SrCaTi2O6 (strontium calcium titanium oxide) in No. 121, (100) surface plane, d_slab = 8.1 Å / HSE06 / electron affinity (EA): 3.1 eV
ScInN2 in Pmmn, (010) surface, 9.2 Å film / r2SCAN / electron affinity (EA): 2.5 eV
ZnGePAs in R3m, (11-20) surface, 7.8 Å film / PBEsol / electron affinity (EA): 4.7 eV
Sn2Ge2C in Cm, (010) surface, 7.9 Å film / PBE / electron affinity (EA): 4.2 eV